Simulation summary

Crystal	Symmetry	System	Functional	Remark	Result	measured
orthorhombic SrPbHfTiO6	Pmmm, orthorhombic	-	GGA-PBE	-	hole mass (harmonic mean over directions) 0.500 m_e	-
FeOCl-type ZrNI	-	free-standing 2D crystal, 1 layer	r²SCAN+D3(BJ)	-	hole mass (harmonic mean over directions) 0.333 m_e	-
hexagonal MoW3O8	P-6m2, hexagonal	-	revPBE	-	hole mass (harmonic mean over directions) 0.523 m_e	-
trigonal Ca2SbCl	P3m1, trigonal	-	GGA-PBE	doubtful	hole mass (harmonic mean over directions) 0.789 m_e	-
trigonal NaCuCl2	P3m1, trigonal	-	GGA-PBE	doubtful	hole mass (harmonic mean over directions) 1.385 m_e	-
trigonal LiNbO3	-	-	r2SCAN meta-GGA	-	hole mass (harmonic mean over directions) 1.941 m_e	-
trigonal In9Al2GaSe12	P31m, trigonal	-	PBE+D3(BJ)	-	hole mass (harmonic mean over directions) 0.186 m_e; energy of mixing from In3GaSe4 and In3AlSe4 in the P3m1 structure -1.595 meV/atom	-
rhombohedral Bi2Te3	R-3m, rhombohedral	-	GGA-PBEsol	-	hole mass (harmonic mean over directions) 0.144 m_e	hole mass = 0.21 m_e (300 K)
rhombohedral CdZn3S3Se	R3m, rhombohedral	-	GGA-PBEsol	-	hole mass (harmonic mean over directions) 0.335 m_e	-
Sc6Al3GaN10	Amm2	-	GGA-PBE	-	hole mass (harmonic mean over directions) 0.326 m_e; energy of mixing from Sc3Ga2N5 and Sc3Al2N5 in the I4/mmm structure 0.732 meV/atom	-
Al5Ga3Te2Se3S3	P3m1	-	PBE+D3(BJ)	-	hole mass (harmonic mean over directions) 0.319 m_e; energy of mixing from Ga8Te2Se3S3 and Al8Te2Se3S3 in the P3m1 structure 13.52 meV/atom	-
monoclinic Y2Ga3Al3N8	Pm, monoclinic	-	GGA-PBEsol	doubtful	hole mass (harmonic mean over directions) 3.396 m_e	-
tetragonal SnSi2Ge3	I-4m2, tetragonal	-	GLLB-SC	-	hole mass (harmonic mean over directions) 0.073 m_e	-
MoW3Se6Te2	-	free-standing 2D crystal	GLLB-SC	-	hole mass (harmonic mean over directions) 0.480 m_e	-
Mo4TeS3Se4	-	free-standing 2D crystal	GGA-PBEsol	-	hole mass (harmonic mean over directions) 0.669 m_e; energy of mixing from MoSSe and MoTeSe as such sheets 4.307 meV/atom	-
WMoS2Se2	Cm	sheet, 1 layer	PBE+D3(BJ)	-	hole mass (harmonic mean over directions) 0.535 m_e	-